Simulation summary

## SrCa(O2)2 (C2), gap: G0W0
the Bethe-Salpeter equation (on r2SCAN's bands, from G0W0's gap) results
calculated photon energy of the first bright exciton (counted from G0W0's gap): 5.93 eV

## Hf2Ti2V2O13 (Cmm2), gap: G0W0
the Bethe-Salpeter equation (on r2SCAN's bands, from G0W0's gap) results
calculated photon energy of the first bright exciton (counted from G0W0's gap): 2.86 eV

## SiO(SeO3) (Pnma), gap: G0W0
the Bethe-Salpeter equation (on r2SCAN's bands, from G0W0's gap) results
calculated photon energy of the first bright exciton (counted from G0W0's gap): 5.26 eV